First-principles data

Crystal & Theory & Remark & p-SBH [eV] \\
\hline
Ga3Ir on an a-HfSiO4 substrate & r2SCAN with HSE06 band edges & a learned potential made the glass; doubtful & 4.519 \\
crystalline Mo3HfN4 on an a-ZrO2 substrate, with 2 interfacial O atoms per nm² & r2SCAN with HSE06 band edges & a learned potential made the glass; doubtful & 3.636 \\